- La4Ni3C5 (C2/m, #12): r²SCAN ε″ (interband, 0.5 eV) 59, ε″ (interband, 0.75 eV) 33, ε″ (interband, 1 eV) 25, ε″ (interband, 1.25 eV) 19, ε″ (interband, 1.5 eV) 17, ε″ (interband, 2 eV) 14
- CaSc3Ni8 (R3m, #160): r²SCAN ε″ (interband, 3 eV) 12, ε″ (interband, 5 eV) 7.6
- La2InAl2 (P4/mbm, #127): r²SCAN ε″ (interband, 0.5 eV) 35, ε″ (interband, 0.75 eV) 34, ε″ (interband, 1 eV) 44, ε″ (interband, 1.25 eV) 39, ε″ (interband, 1.5 eV) 30, ε″ (interband, 2 eV) 26
- L12 FePd3 (Pm-3m): r²SCAN ε″ (interband, 0.5 eV) 45, ε″ (interband, 0.75 eV) 37, ε″ (interband, 1 eV) 45, ε″ (interband, 1.25 eV) 45, ε″ (interband, 1.5 eV) 35, ε″ (interband, 2 eV) 30
- NbWRhIr (I-4m2, #119): r²SCAN ε″ (interband, 3 eV) 23, ε″ (interband, 5 eV) 13
- VSe2 (R-3m): r2SCAN+rVV10 ε″ (interband, 0.5 eV) 16, ε″ (interband, 0.75 eV) 9.0, ε″ (interband, 1 eV) 13, ε″ (interband, 1.25 eV) 18, ε″ (interband, 1.5 eV) 15, ε″ (interband, 2 eV) 11
- PtVS2 (P63/mmc): r²SCAN ε″ (interband, 0.5 eV) 23, ε″ (interband, 0.75 eV) 17, ε″ (interband, 1 eV) 13, ε″ (interband, 1.25 eV) 12, ε″ (interband, 1.5 eV) 13, ε″ (interband, 2 eV) 14
- ZrMnNi (Imma): r²SCAN ε″ (interband, 3 eV) 16, ε″ (interband, 5 eV) 8.4
- MgPdAgGe (F-43m, #216): r²SCAN ε″ (interband, 3 eV) 15, ε″ (interband, 5 eV) 5.2
- Rb6HgO2 (P-31m, #162): r2SCAN+rVV10 ε″ (interband, 0.5 eV) 25, ε″ (interband, 0.75 eV) 8.6, ε″ (interband, 1 eV) 2.3, ε″ (interband, 1.25 eV) 1.1, ε″ (interband, 1.5 eV) 2.4, ε″ (interband, 2 eV) 2.1
- Y3ZrCu4 (P4/mmm, #123): r²SCAN ε″ (interband, 3 eV) 7.3, ε″ (interband, 5 eV) 8.9
- CeIn2 (Imma, #74): r²SCAN ε″ (interband, 0.5 eV) 57, ε″ (interband, 0.75 eV) 39, ε″ (interband, 1 eV) 29, ε″ (interband, 1.25 eV) 27, ε″ (interband, 1.5 eV) 25, ε″ (interband, 2 eV) 21
- Y4NiCu3 (Pm, #6): r²SCAN ε″ (interband, 0.5 eV) 76, ε″ (interband, 0.75 eV) 57, ε″ (interband, 1 eV) 38, ε″ (interband, 1.25 eV) 31, ε″ (interband, 1.5 eV) 23, ε″ (interband, 2 eV) 15
- TiRhGa (P-62m): r²SCAN ε″ (interband, 3 eV) 19, ε″ (interband, 5 eV) 10
- Y2Ni4InSn3 (P-4m2, #115): r²SCAN ε″ (interband, 3 eV) 10, ε″ (interband, 5 eV) 8.6
- EuTe (Pm-3m, #221): r2SCAN+rVV10 ε″ (interband, 3 eV) 4.4, ε″ (interband, 5 eV) 12
- La2Ir2Al3 (C2/m): r²SCAN ε″ (interband, 3 eV) 14, ε″ (interband, 5 eV) 7.6
- ScHfAg (C2/m): r²SCAN ε″ (interband, 0.5 eV) 54, ε″ (interband, 0.75 eV) 43, ε″ (interband, 1 eV) 39, ε″ (interband, 1.25 eV) 30, ε″ (interband, 1.5 eV) 33, ε″ (interband, 2 eV) 21
- Ni6RhPt (P4/mmm, #123): r²SCAN ε″ (interband, 0.5 eV) 55, ε″ (interband, 0.75 eV) 34, ε″ (interband, 1 eV) 36, ε″ (interband, 1.25 eV) 37, ε″ (interband, 1.5 eV) 32, ε″ (interband, 2 eV) 25
- Sc3Ru2RhGa3 (P-62m): r²SCAN ε″ (interband, 3 eV) 15, ε″ (interband, 5 eV) 11
- MnAu2 (I4/mmm): r²SCAN ε″ (interband, 0.5 eV) 21, ε″ (interband, 0.75 eV) 22, ε″ (interband, 1 eV) 9.4, ε″ (interband, 1.25 eV) 6.9, ε″ (interband, 1.5 eV) 8.9, ε″ (interband, 2 eV) 8.4
- Y2Ga3Al3 (R-3m, #166): r²SCAN ε″ (interband, 0.5 eV) 100, ε″ (interband, 0.75 eV) 68, ε″ (interband, 1 eV) 53, ε″ (interband, 1.25 eV) 46, ε″ (interband, 1.5 eV) 41, ε″ (interband, 2 eV) 31
- NbReSi (P-62m, #189): r²SCAN ε″ (interband, 3 eV) 22, ε″ (interband, 5 eV) 12
- ScAg2Zn6 (Immm): r²SCAN ε″ (interband, 0.5 eV) 120, ε″ (interband, 0.75 eV) 57, ε″ (interband, 1 eV) 47, ε″ (interband, 1.25 eV) 37, ε″ (interband, 1.5 eV) 28, ε″ (interband, 2 eV) 21